α-quartz SiO2, Sn–O complex (Sn_Si–O_i), charge +2, spin 1, about C1 symmetry, nucleus: Si with 4 O at 1.56 to 1.92 Å, 2.77 Å from the atom with the most spin / r2SCAN on HSE06 geometries / local spin population from Voronoi analysis 0.020 electrons